{"compound": "CdHgTe2", "space_group": "P-4m2", "system": "2 + 2 superlattice", "method": "evGW0@r²SCAN", "computed band gap [eV]": 0.55}
{"compound": "NiPtAl2", "space_group": "P4/mmm", "system": "+1.6% uniaxial strain along [001], other dimensions held", "method": "rVV10", "computed band gap [eV]": 0.00}
{"compound": "Y2TeSe", "space_group": "R3m", "system": "uniaxial strain ∥ [11-20]: -1.5%", "method": "HSE06", "computed band gap [eV]": 0.00}
{"compound": "MgIr2Ga", "space_group": "Fm-3m", "method": "PBEsol", "computed band gap [eV]": 0.00}